When nitrogen at the oxygen position in cubic scandium oxide is calculated with HSE, the metastable transition level ε(4+/3+) measured from the VBM is 1.45 eV, the metastable transition level ε(4+/3+) measured down from the CBM is 4.25 eV, the metastable transition level ε(3+/2+) measured from the VBM is 1.15 eV, the metastable transition level ε(3+/2+) measured down from the CBM is 4.54 eV, the metastable transition level ε(2+/+) measured from the VBM is 1.87 eV and the metastable transition level ε(2+/+) measured down from the CBM is 3.83 eV. We ran r²SCAN+rVV10 on the (011) Ag2CaF6 surface (space group P-1, No. 2) (terminated by F over 2 F) and found that its occupied surface-state energy relative to the VBM is 0.11 eV and its isotropic surface stress f (tensile positive) is 1.0 N/m. When iron at the magnesium position in BeMgS2 (space group I-42d, No. 122) is calculated with r²SCAN with HSE06 band edges (remark: further charges may be stable), the ZPL position for electron capture by a center of charge +1 is 2.79 eV, the reorganisation energy λ for electron capture by a centre of charge +1 is 0.38 eV, the average vibrational quantum for electron capture by a centre of charge +1 is 56 meV, the lower bound on the HR factor for electron capture at charge +1 is 6.8, the classical electron capture barrier for charge state +1 is 3.84 eV and the photoluminescence peak energy for radiative recombination of a conduction-band electron with the defect in charge state +1 is 2.41 eV. We ran r²SCAN on the (110) surface of Mg5In2 (space group Ibam) (ending in Mg over In) and found that its isotropic surface stress f (tensile positive) is 1.1 N/m. When platinum at the zirconium position in ferroelectric orthorhombic zirconia is calculated with r²SCAN with HSE06 band edges, the transition level ε(2+/+) measured from the VBM is 0.66 eV, the transition level ε(2+/+) measured down from the CBM is 4.83 eV, the transition level ε(+/0) measured from the VBM is 1.22 eV, the transition level ε(+/0) measured down from the CBM is 4.27 eV, the transition level ε(0/−) measured from the VBM is 2.85 eV and the transition level ε(0/−) measured down from the CBM is 2.65 eV. We ran r²SCAN with HSE06 band edges on a manganese interstitial in c-silicon (at the chemical potential limit most favorable to the defect) and found that its defect formation energy ΔH_D,q (q = +1, E_F = E_V) is 1.50 eV, its defect formation energy ΔH_D,q (q = 0, E_F = E_V) is 2.25 eV and its defect formation energy ΔH_D,q (q = -1, E_F = E_V) is 3.47 eV. When the (101) Fe6CrGe surface (space group P4/mmm, No. 123) (terminated by half a plane of CrGe over 2 Fe) is calculated with r²SCAN, the surface energy per unit area is 2.17 J m⁻². We ran r²SCAN with HSE06 band edges on chlorine at the oxygen position in Zr3Sr2O8 (space group C2/m, No. 12) (site multiplicity 4, Wyckoff letter i, coordinates 0.4, 0, 0.55) (remark: further charges may be stable) and found that its transition level ε(+/0) measured from the VBM is 4.71 eV and its transition level ε(+/0) measured down from the CBM is 0.79 eV. When the (10-1) CrScLa2S6 surface (space group P21/c, No. 14) (terminated by S over S and S, from the bulk band edges) is calculated with r²SCAN, the electron affinity χ is 4.40 eV. When the (110) surface of stannite Cu2HgSnSe4 (space group I-42m) (ending in HgSnSe2 over Cu2Se2 and, on the other side, ending in Cu2Se2 over HgSnSe2) is calculated with r²SCAN, the averaged surface energy E_surf is 0.39 J m⁻² and the tensile surface stress averaged over both faces and all in-plane directions is 0.6 N/m. We ran r²SCAN on the (111) ZnCu2SiTe2Se2 surface (space group Fmm2, No. 42) (terminated by half a plane of Zn over Se, from the bulk band edges) and found that its electron affinity χ is 4.67 eV. When the (001) surface of Ba2Al6O11 (space group Pnnm) (ending in AlO2 (out of AlO4) over Ba4Al2O6, from the bulk band edges) is calculated with HSE, the electron affinity χ is 0.10 eV. We ran r²SCAN on interstitial sulfur (S_{i}) diffusion in zinc-blende boron nitride (neutral charge state) (remark: this method missed its lab check) and found that its E_mig for diffusion in three dimensions is 4.78 eV. When an oxygen interstitial paired with aluminum at the gallium position in beta-gallium oxide is calculated with r²SCAN, the complex binding energy (isolated defects minus complex) for Al_{Ga}⁰ + O_{i}⁺ -> (Al_{Ga}-O_{i})⁺ is 0.10 eV, the complex binding energy (isolated defects minus complex) for Al_{Ga}⁰ + O_{i}⁰ -> (Al_{Ga}-O_{i})⁰ is 0.12 eV and the complex binding energy (isolated defects minus complex) for Al_{Ga}⁰ + O_{i}²⁻ -> (Al_{Ga}-O_{i})²⁻ is 0.18 eV. We ran r²SCAN on the (001) Ir2CaSi2 surface (space group I4/mmm, No. 139) (terminated by half a plane of Ca over Si) and found that its outward displacement of the outermost Ca atoms relative to the slab centre is -0.22 Å. We ran HSE on nitrogen at the oxygen position paired with nitrogen at the oxygen position in alpha-tin monoxide and found that its complex binding energy (isolated defects minus complex) for N_{O}⁻ + N_{O}⁻ -> (N_{O}-N_{O})²⁻ is -0.30 eV. We ran r²SCAN+rVV10 with HSE06 band edges on Br on Se's site in SiSe2 (space group P21/c) (site 4e at 0.28 0.03 0.62, in the growth that favours it most) and found that its defect formation energy with E_F halfway between the VBM and CBM is 1.19 eV. When barium at the potassium position in potassium hexaiodotellurate (space group P21/c, No. 14) is calculated with r²SCAN+rVV10 with HSE06 band edges (remark: further charges may be stable), the zero-phonon line for hole capture in charge state 0 is 1.40 eV, the relaxation energy for hole capture in charge state 0 is 0.67 eV, the average phonon energy for hole capture in charge state 0 is 9 meV, the lower limit of the Huang-Rhys parameter for hole capture at q = 0 is 71.9, the classical barrier height E_b for nonradiative h⁺ capture at q = 0 is 0.20 eV and the emission maximum assuming radiative hole capture by a center of charge 0 is 0.73 eV. When a random alloy of Cd0.9Mg0.1CN2 (space group R-3m, No. 166) is calculated with HSE, the energy gap E_g from the VBM to the CB valley at k ≈ (0.46, 0, 0.84) is 3.86 eV. We ran r²SCAN on a self-trapped hole in chalcopyrite copper gallium sulfide (remark: no self-trapped carrier was found) and found that its E_ST is 0.00 eV. We ran r²SCAN on the (010) Ge4Se3S surface (space group Pmn21, No. 31) (terminated by Ge2SeS over Ge2Se2, from the bulk band edges) and found that its valence band maximum below the vacuum level is 4.57 eV. We ran r²SCAN on the (0001) InIrTb surface (space group P-62m, No. 189) (terminated by Ir2In3 over Tb3Ir) and found that its work function is 4.20 eV. When Sn and Ti on each other's sites in Sn2Ti3O10 (space group Cmm2, No. 35) (charge: 0) is calculated with r²SCAN, the formation energy of a close antisite pair is -0.20 eV. We ran DD-RSH-CAM on C on O's site in R-Nb2O5 (space group C2/m) (site 2a at 0 0 0) and found that its full width at half maximum of the emission band at 300 K for hole capture at charge +3 is 0.79 eV.